## orthorhombic ordered GaP0.25As0.5Sb0.25 in Pmm2
DFT-PBEsol results
G_VRH: 41.13 GPa
polycrystalline Young's modulus (Hill): 102.6 GPa
Poisson's ratio (Voigt–Reuss–Hill average): 0.247
HV (empirical estimate): 6.210 GPa
aggregate compressional wave velocity VP: 4.870 km/s

## orthorhombic ordered TaSi0.5Ge0.5 in Immm
PET-OMAD-S (machine-learned potential) results
G_VRH: 62.96 GPa
polycrystalline Young's modulus (Hill): 168.9 GPa
Poisson's ratio (Voigt–Reuss–Hill average): 0.341
aggregate compressional wave velocity VP: 4.656 km/s
vt (polycrystal): 2.285 km/s
θD from the mean sound velocity: 303.6 K

## alpha-strontium disilicide
DFT-r2SCAN results
G_VRH: 35.14 GPa
polycrystalline Young's modulus (Hill): 88.99 GPa
energy relative to the P4332 phase: 0.00 meV per atom
Poisson's ratio (Voigt–Reuss–Hill average): 0.266
aggregate compressional wave velocity VP: 5.686 km/s
vt (polycrystal): 3.209 km/s

## orthorhombic ordered Ga0.5Al0.5Sb in Ima2
MACE-MPA-0 (machine-learned potential) results
G_VRH: 25.75 GPa
polycrystalline Young's modulus (Hill): 66.22 GPa
highest Γ-point phonon frequency of the simulation cell: 285.6 cm-1
total-energy difference E − E(ordered P-4m2): 0.537 meV per atom
Poisson's ratio (Voigt–Reuss–Hill average): 0.286
HV (empirical estimate): 3.888 GPa
experimental value: Ga0.5Al0.5Sb (alloy, F-43m): Knoop hardness 335 kgf/mm² (polycrystal)